First-principles data

Si0.5Ge0.5(100)-(2×1) with the dangling bond of each dimer atom saturated by one H, reaction Si-H* + BCl3 → Si-Cl* + BHCl2, slab cell with a surface area of 1.22 nm² | rev-vdW-DF2//r²SCAN+rVV10 (remark: not checked against measurements; one random arrangement of the alloy) | reaction energy (from the separated reactants to the adsorbed products): -0.35 eV | reaction energy (from the separated reactants to the separated products): -0.24 eV | desorption energy of the gaseous product: 0.12 eV
reaction H2* + Cl* → HCl* + H* on Si-terminated ZrSi2(021) (axes c < a < b) | rev-vdW-DF2 (remark: not checked against measurements) | reaction energy (each species adsorbed separately): 1.03 eV
Si(001)-(2×1), otherwise clean, 1 subsurface P atom under the site, reaction SiH2Cl* → SiH2* + Cl* (decomposition of an adsorbed fragment; the group's Cl moves to a surface Si atom that is three or more bonds from its site, and its Si atom bonds to a surface Si atom that is two bonds from its site) at the two atoms of one dimer (Si-SiH2Cl and Si-Cl), lateral cell area of 2.36 nm² | RPBE//r²SCAN+rVV10 (remark: not checked against measurements; a state with two lone dangling bonds may have a lower, spin-polarized form; its electronic state is in doubt) | reaction energy: -0.54 eV
CHC(O)CC(C)O + O → CC(O)CC(C)O + OH reaction with all species adsorbed on Mo(321) | optB88-vdW//rev-vdW-DF2 (remark: not checked against measurements) | reaction energy (each species adsorbed separately): 0.86 eV